Simulation summary

Y5Zr3N8 (R-3m)
functional: r²SCAN
formation energy per atom: -1.97 eV atom⁻¹